First-principles data

With PBE0-1/3, we obtain for SrAg2GeS2Se2 (space group P21212) (remark: doubtful: it includes the strain energy of another functional's geometry) a ΔE relative to the C2 configuration of 0.575 meV per atom.
Calculations on Ag2HgGeSe2Te2 (space group P1, #1) (P1 order with 67% unlike pairs) with ωB97X (remark: doubtful: it includes the strain energy of another functional's geometry) yield a ΔE relative to the C2 configuration of -10.71 meV per atom.
With HSE06, we obtain for YScN2 (space group C2/m, #12) (remark: doubtful: it includes the strain energy of another functional's geometry) a ΔE relative to the C2 configuration of -0.426 meV per atom.
Calculations on Y3LuS4Te2 (space group P-1, #2) (P-1 order with 36% unlike pairs) with optB88-vdW (remark: doubtful: it includes the strain energy of another functional's geometry) yield a ΔE relative to the C2 configuration of -0.137 meV per atom.